DFT results

With r2SCAN+D3(BJ), we obtain for monoclinic C2N2Se2Zn in P21/c, no. 14 a CBM effective mass of 1.13 mₑ. Calculations on HfTa4CN4 in R3m with MACE-MPA-0 (machine-learned potential) yield an average volume per atom of 11.2 Å³/atom. With evGW0@r2SCAN, we obtain for Na2BrI in P4/mmm a calculated direct gap E_g,dir of 6.712 eV. With r2SCAN, we obtain for orthorhombic AuIn2Ni2Sn in Cmmm, no. 65 a R(589 nm) of 50.56 %, a n at 589 nm of 2.703, an optical constant k at λ = 589 nm of 2.856, a n at 193 nm of 1.084 and an optical constant k at λ = 193 nm of 1.981. Calculations on C14H12N2O4 in P-1 (-0.8% biaxial strain in the (001) plane) with HSE06+D3 yield a longest O bond length in the first coordination shell of 1.226 Å and a relative change in the (001) interplanar spacing of 1.503 %. With BLYP, we obtain for cubic TaTi2 in Fd-3m, no. 227 a density of states N(E) averaged over approximately E_F ± 0.2 eV of 2.101 states/eV per atom, a spin polarisation of the electronic states near the Fermi level of 2.84 % and a maximum local spin moment of 0.449 Bohr magnetons. With r2SCAN, we obtain for orthorhombic Mg2NiO3 in Immm, no. 71 an E_form of -2.44 eV per atom. With r2SCAN, we obtain for monoclinic Fe2Mn7O6 in C2/m, no. 12 a density of states N(E) averaged over approximately E_F ± 0.4 eV of 0.331 states/eV per atom, a spin polarisation of the electronic states near the Fermi level of -19.39 % and a maximum local spin moment of 3.789 Bohr magnetons. Calculations on orthorhombic MnPbSn in Ima2, no. 46 with PBEsol+DMFT yield a largest long-lived d-shell local moment in the paramagnetic state of 2.835 Bohr magnetons and a max. d-shell μ_inst of 3.165 Bohr magnetons. With r2SCAN, we obtain for orthorhombic AlFe5Ti6 in Immm, no. 71 (under an applied pressure of 4 GPa) an average volume per atom of 12.9 Å³/atom. Calculations on monoclinic C15H7Cl2N4O2 in P21/c, no. 14 (under an applied pressure of 2 GPa) with r2SCAN+D3(BJ) (remark: without LO-TO splitting) yield a highest Γ-point phonon frequency of 3283 cm^-1. With PET-OMat-S (machine-learned potential), we obtain for orthorhombic CGeRu2Y in Cmcm, no. 63 a Voigt–Reuss–Hill shear modulus of 59.54 GPa, an E_Hill of 159.6 GPa, a Poisson's ratio ν_H in the Hill approximation of 0.340, an aggregate compressional wave velocity V_P of 5.568 km/s, a shear sound speed (polycrystalline) of 2.743 km/s and a Debye temperature from elastic constants of 365.7 K. Calculations on monoclinic Al2As4GaSc in C2/m, no. 12 with r2SCAN yield an average volume per atom of 19.1 Å³/atom. With HSE06, we obtain for Ta3FePt in Cmme (on the lattice of Ta3FeNi) a calculated band gap of 0.00 eV. With HSE06, we obtain for orthorhombic Cu3Se2Te2V in Cmm2, no. 35 (ordered variant in P1) a calculated band gap of 1.37 eV. With LDA, we obtain for rhombohedral Ca2ClN in R-3m, no. 166 (+3% shear, axes [1-100] and [11-20]) a ΔE vs. the undeformed cell of 2.597 meV/atom and a shear stress σ_s of 1.545 GPa.